Within HSE06 hybrid DFT, cubic Hg3O2Cl2 (No. 199) is found to have a calculated least direct gap of 2.33 eV.
orthorhombic Ba2RhH5 (No. 31) was studied in HSE06 hybrid DFT, where its calculated least direct gap equals 1.37 eV.
Within HSE06 hybrid DFT, orthorhombic BaLuCuSe3 (No. 63) is found to have a calculated least direct gap of 2.07 eV.
orthorhombic NaCuS (No. 67) was studied in HSE06 hybrid DFT, where its calculated least direct gap equals 2.64 eV, its density equals 3.46 g/cm³ and its energy above competing phases equals 81 meV/atom.
Within HSE06 hybrid DFT, rhombohedral SiTeS (No. 148) is found to have a calculated least direct gap of 2.96 eV.
Within r2SCAN meta-GGA, cubic LiNpF6 (No. 225) is found to have a calculated least direct gap of 1.26 eV.
tetragonal Be(H2PO2)2 (beryllium phosphinate) (No. 92) was studied in HSE06 hybrid DFT, where its calculated least direct gap equals 7.52 eV.
Within r2SCAN meta-GGA, Li2ZnWO5 (P4/nmm) is found to have a calculated least direct gap of 3.86 eV.
Within r2SCAN meta-GGA, monoclinic Ba2Ni2O5 (No. 5) is found to have a calculated least direct gap of 0.45 eV.
monoclinic LaYSnI2 (No. 10) was studied in HSE06 hybrid DFT, where its calculated least direct gap equals 0.39 eV.
rhombohedral Cd(NH3)I2 (No. 160) was studied in HSE06 hybrid DFT, where its calculated least direct gap equals 3.45 eV.
Within r2SCAN meta-GGA, orthorhombic Si (elemental silicon) (No. 65) (non-spin-polarized) is found to have a calculated least direct gap of 1.13 eV. As measured, Si (phase not stated) has a smallest direct gap of 3.4 eV (4 K).
Within r2SCAN+U, Na3Mn5O10 (C2/m) is found to have a calculated least direct gap of 1.38 eV.
Within HSE06 hybrid DFT, orthorhombic NaGeCl3 (No. 62) is found to have a calculated least direct gap of 4.77 eV.
Within HSE06 hybrid DFT, Ba2TmNbO6 (Fm-3m) (remark: 4f levels left out) is found to have a calculated least direct gap of 4.50 eV.
orthorhombic K2CrS2 (No. 71) was studied in GGA-PBE, where its calculated least direct gap equals 1.22 eV.